DFT results

Formula & Space group & experiment & Theory & Optical dielectric constant calculated with r2SCAN \\
\hline
β-Ga$_{2}$Se$_{3}$ & Cc, No. 9 & Ga2Se3 (phase not stated): electronic permittivity = 8.9 & r2SCAN & 7.08 \\
Li3PS4 & P-43m & - & r2SCAN & 3.85 \\
AgBiSe2 & P-3m1 & - & r2SCAN & 17.64 \\
tetragonal CdNaCsTe$_{2}$ & I$\bar{4}$m2, No. 119 & - & r2SCAN & 5.37 \\